First-principles data

spinel Sc₂CdSe₄, V_{Cd}⁰, Cd-rich | r2SCAN+rVV10 | formation energy 3.14 eV
CuMgInTe₃ (copper magnesium indium telluride) (C222₁, no. 20), V_{Te}⁰, Te-rich | HSE06 | formation energy 2.12 eV
K2AgTaTe4 (Fddd), neutral Te vacancy, Te-rich | r2SCAN+rVV10 | formation energy 2.68 eV
telluronevskite (Bi₃TeSe₂), V_{Bi}⁰, Bi-rich | r2SCAN+rVV10 | formation energy 1.25 eV
Ca₂Co₃O₈ (calcium cobalt oxide) (C2/m, no. 12), V_{O}⁰, O-rich | r2SCAN | formation energy 2.17 eV
cesium aluminate (Fd3̄m, no. 227), V_{Al}⁰, Al-rich | r2SCAN+rVV10 | formation energy 13.73 eV
YAlC (yttrium aluminum carbide) (Cmcm, no. 63), V_{Al}⁰, Al-rich | r2SCAN | formation energy 3.17 eV
maricite-type VMnAgO₄, v_{O}⁰, O-rich | r2SCAN+U | formation energy 4.25 eV
Nb2GeC MAX phase (P63/mmc), neutral C vacancy, C-rich | r2SCAN | formation energy 2.23 eV
intermetallic NiAgSn₂ (P3̄m1, no. 164), V_{Sn}⁰, Sn-rich | r2SCAN | formation energy 2.02 eV
strontium pyroborate (P2₁/c, no. 14), V_{B}⁰, B-rich | r2SCAN | formation energy 8.69 eV
BaCd₂P₂ (barium cadmium phosphide) (P3̄m1, no. 164), V_{Cd}⁰, Cd-rich | r2SCAN | formation energy 2.33 eV
Sc₄SbS₃ (P6₃/mmc, no. 194), V_{S}⁰, S-rich | r2SCAN | formation energy 4.28 eV
PbPd₂O₄ (lead palladium oxide) (I4₁/a, no. 88), V_{O}⁰, O-rich | r2SCAN | formation energy 2.20 eV
ZnCd₂Te₂Se (Cmc2₁, no. 36), V_{Cd}⁰, Cd-rich | r2SCAN | formation energy 2.90 eV
Ti4InN (P63/mmc), neutral In vacancy, In-rich | r2SCAN | formation energy 1.32 eV